compound & symmetry & system & theory & result \\
\hline
trigonal Cd₂ZnTe₃ & #156 & - & HSE06@PBE & theoretical E_gap 1.27 eV \\
trigonal Si₂Sb₃AsO₁₄ & #143 & - & PBE+D2 & theoretical E_gap 2.09 eV \\
monoclinic VSnS₂Se₂ & #12 & 2D form, 2 layers & DFT (LDA) & total magnetic moment per atom 0.06 μB/atom \\
monoclinic BiSb₃Se₃Te₃ & #8 & - & PBE+D3(BJ) & mixing energy relative to Sb₄Se₃Te₃ and Bi₄Se₃Te₃ in the C2/m structure -0.907 meV per atom \\